Computed values

With DFT-LDA, we obtain for the Ir2In5(001) surface in C2/c, No. 15 (film 3.8 angstroms in thickness) (remark: doubtful: it includes the strain energy of another functional's geometry) a surface formation energy of 1.29 J/m². Calculations on the (100) surface of Ca2Pt2Pd2P3 in I-4m2 (8.2 Å film) with PET-MAD-S 1.6 (machine-learned potential) yield a surface formation energy of 1.30 J/m². Calculations on the MoNiAs(10-10) surface in P-62m, No. 189 (film 20.6 angstroms in thickness) with HSE06 hybrid DFT (remark: doubtful: it includes the strain energy of another functional's geometry) yield a surface formation energy of 1.93 J/m². Calculations on the Rb2MnHgCl6(100) surface in Fm-3m, No. 225 (film 10.8 angstroms in thickness) with r2SCAN+rVV10 (remark: not the ground state) yield a surface formation energy of 0.36 J/m². Calculations on the CoPSe(100) surface in P21/c, No. 14 (film 5.5 angstroms in thickness) with r2SCAN+rVV10 yield a surface formation energy of 0.85 J/m². Calculations on the CoPt3Ni2(100) surface in C2/m, No. 12 (film 12.9 angstroms in thickness) with r2SCAN meta-GGA (remark: doubtful: it includes the strain energy of another functional's geometry) yield a surface formation energy of 1.64 J/m². Calculations on the Ta2NbWC2(11-20) surface in P3m1, No. 156 (film 7.7 angstroms in thickness) with PET-OMat-S (machine-learned potential) yield a surface formation energy of 3.16 J/m². With r2SCAN meta-GGA, we obtain for the CsPtF6(11-20) surface in R-3m, No. 166 (film 8.0 angstroms in thickness) a surface formation energy of 0.10 J/m².